Calculated properties

Al2CS (R3m), Sb substituting for S, 1 in 7
functional: LDA
calculated largest energy gap near the Fermi level: 1.009 eV
calculated gap between the highest occupied and lowest unoccupied levels: 0.000 eV

trigonal AuZnGa (P31m)
functional: r²SCAN+SOC
average DOS within approximately ±0.4 eV of the Fermi level: 0.272 states/eV per atom